model SiOCH: methylated a-SiO₂, 2.8 Si-CH₃ nm⁻², 1.4 OH nm⁻², reaction O-H* + MoO2Br2 → O-MoOBr2(OH)*, 1.45 nm² supercell by ωB97M-V//r2SCAN+rVV10 (remark: not checked against measurements; one patch of a glass that a learned potential made; the slab may have a lower form) -> reaction energy (from the separated reactants to the adsorbed products) -0.39 eV
conversion of Ta(NH)F₅* to Ta(HF)NF₄* on N-terminated ε-TaN(101̄1) by RPBE//rev-vdW-DF2 (remark: this method puts whole depositions too far uphill) -> reaction energy (each species adsorbed separately) 1.02 eV
reaction Mo(cyclo[CCHCHCHCH])(Cp)* → Mo(Cp)* + cyclo[CCHCHCHCH]* on Mo(110) by RPBE//rev-vdW-DF2 (remark: this method puts whole depositions too far uphill) -> reaction energy (each species adsorbed separately) 0.54 eV
elementary step cyclo[C(CH₂CH₂)CH(O)CHCHCHCH]* + O* -> cyclo[C(CHCH₂)CH(O)CHCHCHCH]* + OH* on the Ru(101̄5) surface by rev-vdW-DF2 (remark: not checked against measurements) -> reaction energy (each species adsorbed separately) -0.21 eV
the reaction NH* → H* + N* on Ir(111) by r2SCAN+rVV10//rev-vdW-DF2 (remark: not checked against measurements) -> reaction energy (each species adsorbed separately) 0.14 eV
Al–acac bond breaking (Al(acac)Cl* → AlCl* + acac*) on the Al/Sc-terminated Al₃Sc(111) slab, acac: acetylacetonate by rev-vdW-DF2 (remark: this method puts whole depositions too far uphill) -> reaction energy (each species adsorbed separately) 0.13 eV
H transfer from N₂H₄* to Me-amd* to form HMe-amd* and NH₂NH* on Rh(111), HMe-amd: N,N'-dimethylacetamidine, Me-amd: N,N'-dimethylacetamidinate by rev-vdW-DF2 (remark: not checked against measurements) -> reaction energy (each species adsorbed separately) -0.36 eV
bare TiN(100) slab, reaction [C2H5O]* + HfCl4 → Cl* + [C2H5O]HfCl3 at a full inhibitor layer of ethanol (bound by EtOH → C2H5O* + ½ H2; 6.7 per nm²), less one molecule per cell,, 1.78 nm² supercell by rev-vdW-DF2//r2SCAN+rVV10 (remark: not checked against measurements) -> reaction energy (from the separated reactants to the separated products) 0.17 eV